DFT results

Compound & Space group & Method & Result \\
\hline
Ni$_2$NdSb$_2$ & I4/mmm, tetragonal & r2SCAN & electrons per atom (filled shells, Nd 5d) 2.4; band centre from the Fermi level (filled shells, Nd 5d) -2.60 eV; electrons per atom (filled shells, Ni 3d) 9.0; band centre from the Fermi level (filled shells, Ni 3d) -1.97 eV; electrons per atom (filled shells, Sb 5s) 1.6; band centre from the Fermi level (filled shells, Sb 5s) -10.56 eV \\
Na4AgF5 & Immm & r2SCAN & hole mass (along b) 0.76 m_e; hole mass (along a) 7.8 m_e \\